Calculations on Cs2ScInI4Br2 (P-1, no. 2) with HSE06 yield a calculated E_g^dir of 2.922 eV.